First-principles data

Ge hopping along Si⁴⁺-O-Si⁴⁺ in amorphous SiO2, model G (across 26: Si-O-Si 131°) by PET-MAD (a learned potential) => energy after the jump minus energy before 0.0499 eV, migration barrier 1.56 eV
Σ17(530) copper grain boundary with sulfur segregated to interstitial site 1 by PET-MAD (a learned potential, grain ang: 16, relaxed ang: 12) => segregation energy normalised per defect -0.752 eV, GB energy 0.583 J/m², excess volume Vex 0.626 Å
P-decorated Σ3(111) GB in Ir (interstitial position 1) by LDA (SIESTA, on a learned potential's structure, single-ζ) => specific resistance AR 1.237 fΩ m²
Se for Si in the film (site 4, with 6 Ti and 1 Si as neighbours) at a contact of amorphous Ti0.50Si0.50 on Si, sample 6 by a tunnelling model on HSE06 with spin–orbit coupling => log₁₀ of contact resistivity ρc in Ω-cm² -9.25